Computed values

Task: estimate the r²SCAN result for Sr2In3GaS8 (P222, orthorhombic) (remark: doubtful).
Answer: mean electron effective mass 0.42 electron masses

Task: estimate the OFR2 result for SrSn2Se3 (P-3m1, trigonal).
Answer: mean electron effective mass 0.19 electron masses

Q: What does r²SCAN give for BiNbO4 (I4_1/a, tetragonal)?
A: The mean electron effective mass is 1.01 electron masses.

Task: estimate the SG4 result for CaLa2ZrO6 (P2_1/c, monoclinic).
Answer: mean electron effective mass 1.93 electron masses

Task: estimate the PBEsol result for Fe4As3PSe4 (P1, triclinic).
Answer: mean electron effective mass 2.63 electron masses

Task: estimate the PBEsol result for Zr6MoWN12 (Cm, monoclinic).
Answer: mean electron effective mass 0.88 electron masses

Q: What does SG4 give for AgNbO3 (P2_1/c, monoclinic)?
A: The mean electron effective mass is 0.57 electron masses.

Task: estimate the r²SCAN result for Fe2HfF8 (I-42m, tetragonal).
Answer: mean electron effective mass 2.99 electron masses

Task: estimate the LDA result for YAgSTe (P2_1, monoclinic).
Answer: mean electron effective mass 0.42 electron masses

Q: What does r2SCAN+D3(BJ)-ATM give for NbSe2Br2 (C2/m, monoclinic) (remark: doubtful)?
A: The mean electron effective mass is 0.80 electron masses.

Q: What does rSCAN give for Cd2SiGePAs3 (P1, triclinic)?
A: The mean electron effective mass is 0.07 electron masses.

Q: What does PBEsol give for BaHfSn2O7 (C2)?
A: The mean electron effective mass is 0.38 electron masses.

Task: estimate the PBEsol result for Rb2TeO2F4 (C2/m, monoclinic).
Answer: mean electron effective mass 0.81 electron masses

Task: estimate the HSE06 result for Zn3Se2Te (Cc, monoclinic).
Answer: mean electron effective mass 0.13 electron masses

Q: What does r²SCAN give for K4CuAgSbBi (Cm) (remark: doubtful: two programs disagree under PBEsol)?
A: The mean electron effective mass is 0.33 electron masses.

Task: estimate the HSE06+D3 result for InSbS (Cm, monoclinic).
Answer: mean electron effective mass 0.21 electron masses

Task: estimate the HSE06 result for Li4Sr2AsPH2 (Amm2).
Answer: mean electron effective mass 0.75 electron masses

Q: What does HLE17 give for MgCu2TiS4 (I-4, tetragonal) (remark: doubtful)?
A: The mean electron effective mass is 1.61 electron masses.

Q: What does LDA give for Al3GaTe10 (P1)?
A: The mean electron effective mass is 0.48 electron masses.

Q: What does LDA give for Mn2GeI6 (P-31m, trigonal) (remark: not the ground state; doubtful)?
A: The mean electron effective mass is 1.92 electron masses.

Q: What does PBEsol give for ordered Ba0.75Ca0.25Se (Cmmm, orthorhombic) (remark: doubtful)?
A: The mean electron effective mass is 0.40 electron masses.

Task: estimate the r²SCAN result for BSi2P (I-42d, tetragonal) (remark: doubtful).
Answer: mean electron effective mass 0.30 electron masses

Task: estimate the MGGAC result for Sr4BiBr5 (C2/m, monoclinic).
Answer: mean electron effective mass 0.49 electron masses

Q: What does PBEsol give for AlGaP2Te4Se4 (P1, triclinic)?
A: The mean electron effective mass is 0.60 electron masses.